At the HSE level, neutral hydrogen at an interstitial site (H_i) in monoclinic Al4In2P5Sb [Cm, no. 8] (calculated in a cell of 36 atoms) shows a theoretical largest spacing between adjacent energy levels near the Fermi level of 1.281 eV and a theoretical E_LUMO − E_HOMO of 0.000 eV.
At the MS1 level, platinum replacing rhodium (Pt_Rh) (8-fold site) in rhombohedral GaRh4Sc3 [R-3m, no. 166] (1 out of 16) (remark: doubtful: it includes the strain energy of another functional's geometry) shows a substitution energy E_sub of 0.0 eV.
At the optB88-vdW level, tetragonal AgNi4La2P3 [P-4m2, no. 115] shows a DOS near EF (about ±0.4 eV) of 0.564 states/eV per atom.
According to r²SCAN, tetragonal Ag4Pd2Ba [I4/mmm, no. 139] has a DOS near EF (about ±0.4 eV) of 0.311 states/eV per atom.
At the r2SCAN+SOC level, orthorhombic SnTa2Se4(100) surface [Imm2, no. 44] (8.5 Å thick layer) shows a DOS near EF (about ±0.2 eV) of 0.380 states/eV per atom.
At the GGA-PBEsol level, a neutral missing silicon atom (v_Si) in tetragonal CoBaSi [P4/nmm, no. 129] (calculated in a cell of 24 atoms) (remark: doubtful) shows a total magnetization of the cell of 0.000 μB.
According to r²SCAN, Sr4Pd6Cu2SnSb7 [Cm] (middle pair) (remark: doubtful: the cells may differ in a second way, such as a distortion that only some of them made, so their differences needn't come from the stated change) has a pair interaction energy (negative = attractive) of -0.441 eV.
According to r2SCAN+rVV10+SOC, orthorhombic Mo3ZrS8 [Imm2, no. 44] has a DOS near EF (about ±0.4 eV) of 0.264 states/eV per atom.
According to r2SCAN+SOC, calcium replacing titanium (Ca_Ti) in tetragonal AgTi2 [I4/mmm, no. 139] (1 out of 18) has a DOS near EF (about ±0.4 eV) of 0.663 states/eV per atom.
At the PET-OMat-S (machine-learned potential) level, monoclinic Y4SiPTe2 [P2/m, no. 10] shows a formation energy per atom of -1.4 eV/atom.
According to optB86b-vdW, strontium replacing neptunium (Sr_Np) in cubic Al2Np [Fd-3m, no. 227] (with 12.5% strontium) has a DOS near EF (about ±0.4 eV) of 1.754 states/eV per atom, a spin polarization near the Fermi level of 66.96 %, a total magnetization of the cell of 29.55 μB and a largest local spin magnetic moment μ_spin of 3.883 μB.
According to GGA-PBEsol, orthorhombic Ga6AuRu5 [Immm, no. 71] has a theoretical band-gap energy of 0.0 eV.
At the r2SCAN+rVV10 level, rhombohedral Zn4HgS2Te3(11-20) surface [R3m, no. 160] (6.2 Å thick layer) shows a γ_surf of 0.3 J/m2.
At the HSE level, the (110) surface of CsKAgSb [Ama2] (5.1 Å film) shows an ionisation energy of 2.4 eV.
According to TM, cobalt replacing platinum (Co_Pt) in trigonal Pt2YB [P3_212, no. 153] (1 out of 18) has a theoretical E_LUMO − E_HOMO of 0.000 eV.
At the DD-r2SCANH level, a neutral missing nitrogen atom (v_N) (site 5 of 6) in monoclinic CdK2N12 [C2/m, no. 12] (calculated in a cell of 45 atoms) (remark: doubtful) shows a theoretical largest spacing between adjacent energy levels near the Fermi level of 3.323 eV.